SnGa$_{12}$Mg$_{3}$ in P4/mmm by r²SCAN => electrons per atom (filled shells, Ga 4s) 1.3, band centre from the Fermi level (filled shells, Ga 4s) -5.53 eV, electrons per atom (filled shells, Ga 4p) 2.1, band centre from the Fermi level (filled shells, Ga 4p) -3.97 eV, electrons per atom (filled shells, Sn 5s) 1.5, band centre from the Fermi level (filled shells, Sn 5s) -6.49 eV
MnNa$_{2}$I$_{5}$ in Cm by r2SCAN+U+rVV10 => magnetisation 0.16 T, spin polarisation at Fermi level 77 %
AlZnRh$_{2}$ in Pmma by r²SCAN => interband ε2 (0.5 eV) 34, interband ε2 (0.75 eV) 21, interband ε2 (1 eV) 16, interband ε2 (1.25 eV) 16, interband ε2 (1.5 eV) 16, interband ε2 (2 eV) 16
Cr$_{2}$CuO$_{4}$H in P$\bar{6}$m2 by r2SCAN+U => energy of formation -1.8 eV/atom
FeNiFrF$_{6}$ in Imma by r2SCAN+U => mean electron mass 11.00 m_e
ZnRuNiY$_{2}$ in Imm2 by r²SCAN => field gradient Vzz (Y) -6.26 ×10²¹ V/m², field gradient's asymmetry (Y) 0.82, field gradient Vzz (Ni) -4.42 ×10²¹ V/m², field gradient's asymmetry (Ni) 0.98, quadrupole coupling size (Ni) 17.3 MHz, highest NQR line (Ni) 9.97 MHz
Pb$_{2}$TlKCl$_{6}$ in R3 by r2SCAN+rVV10 => bulk over shear modulus 4.61, longitudinal sound speed 2.24 km/s, transverse sound speed 0.92 km/s, mean sound speed 1.04 km/s, Debye temperature 97 K, minimum lattice thermal conductivity 0.22 W/(m K)
Ti5InGa4 in P4/mmm by r²SCAN => field gradient Vzz (In) -10.8 ×10²¹ V/m², field gradient's asymmetry (In) 0.00, quadrupole coupling size (In) 202 MHz, highest NQR line (In) 33.6 MHz
NaTiVF6 in C2/c by r2SCAN+U => electron density of states mass 41 m_e, effective density of conduction states at 300 K 6.6e+21 per cm³, distance to the next conduction band of its spin 0.00 eV, distance to the conduction bottom of the other spin 0.63 eV, hole density of states mass 34 m_e, effective density of valence states at 300 K 4.9e+21 per cm³
VKRb$_{2}$H$_{6}$ in Fm$\bar{3}$m by r²SCAN => nearest neighbours (V–H) 1.81 Å, nearest neighbours (K–H) 2.58 Å, nearest neighbours (Rb–H) 3.13 Å
Sr2Pd3 in Immm by r²SCAN => wavelength (dip in reflectance) 730 nm, reflectance (dip in reflectance) 44 %
VBa$_{3}$BS$_{7}$ in Pnma by r2SCAN+rVV10 => mean Bader charge (Ba) 1.52 e, mean Bader charge (V) 1.59 e, mean Bader charge (B) 1.74 e, mean Bader charge (S) -1.13 e
Pt$_{6}$MgGe in P4/mmm by r²SCAN => bulk modulus 220 GPa
ordered PdSn$_{0.25}$Ge$_{0.75}$ in Pm by r²SCAN => mean Bader basin volume (Pd) 17.6 Å³, mean Bader basin volume (Sn) 18.3 Å³, mean Bader basin volume (Ge) 15.8 Å³
C$_{8}$H$_{4}$K$_{2}$O$_{4}$ in P2$_{1}$/c by r2SCAN+rVV10 => hole mass (at 10° from [10−1]) 4.3 m_e, hole mass (at 5° from [101]) 7.6 m_e, hole mass (along b) 41 m_e
TiMnSr$_{3}$O$_{7}$ in I4mm by r2SCAN+U => electrons per atom (filled shells, Mn 3d) 4.8, band centre from the valence band top (filled shells, Mn 3d) -4.06 eV, electrons per atom (filled shells, Ti 3d) 1.9, band centre from the valence band top (filled shells, Ti 3d) -3.24 eV, electrons per atom (filled shells, O 2p) 5.1, band centre from the valence band top (filled shells, O 2p) -2.05 eV